Simulation summary

With r²SCAN + SOC, we obtain for electrons as charge carriers in Ba2ZnTeO6 in Fm-3m a Seebeck coefficient at 600 K and a carrier concentration of 1e+18 cm⁻³ of -401 μV K⁻¹, a Seebeck coefficient at 600 K and a carrier concentration of 1e+19 cm⁻³ of -211 μV K⁻¹ and a Seebeck coefficient at 600 K and a carrier concentration of 1e+20 cm⁻³ of -70 μV K⁻¹.
Calculations on electrons as charge carriers in ordered W0.25Mo0.75S2 in P-6m2 with r²SCAN + SOC (remark: The undoped crystal's own electrons and holes change the coefficient by 10 μV/K or more up to 10¹⁸ per cm³ at 900 K, and the second set's often at heavier doping and lower temperature too. Those values hang on the gap, and on giving electrons and holes the same relaxation time. r2SCAN usually makes a gap too narrow) yield a Seebeck coefficient at 600 K and a carrier concentration of 1e+18 cm⁻³ of -718 μV K⁻¹, a Seebeck coefficient at 600 K and a carrier concentration of 1e+19 cm⁻³ of -520 μV K⁻¹, a Seebeck coefficient at 600 K and a carrier concentration of 1e+20 cm⁻³ of -323 μV K⁻¹ and a Seebeck coefficient at 600 K and a carrier concentration of 1e+21 cm⁻³ of -138 μV K⁻¹.
Calculations on hole carriers in TlCuZrS3 in Cmcm with r²SCAN + SOC (remark: The undoped crystal's own electrons and holes change the coefficient by 10 μV/K or more up to 10¹⁹ per cm³ at 900 K, and the second set's often at heavier doping and lower temperature too. Those values hang on the gap, and on giving electrons and holes the same relaxation time. r2SCAN usually makes a gap too narrow. HSE06 gives these bands a gap of 1.54 eV) yield a Seebeck coefficient at 600 K and a carrier concentration of 1e+18 cm⁻³ of 609 μV K⁻¹, a Seebeck coefficient at 600 K and a carrier concentration of 1e+19 cm⁻³ of 412 μV K⁻¹, a Seebeck coefficient at 600 K and a carrier concentration of 1e+20 cm⁻³ of 217 μV K⁻¹ and a Seebeck coefficient at 600 K and a carrier concentration of 1e+21 cm⁻³ of 75 μV K⁻¹.
Calculations on electrons as charge carriers in Sr3AgSbO6 in R-3c with HSE06 + SOC yield a Seebeck coefficient at 600 K and a carrier concentration of 1e+18 cm⁻³ of -458 μV K⁻¹, a Seebeck coefficient at 600 K and a carrier concentration of 1e+19 cm⁻³ of -264 μV K⁻¹ and a Seebeck coefficient at 600 K and a carrier concentration of 1e+20 cm⁻³ of -100 μV K⁻¹.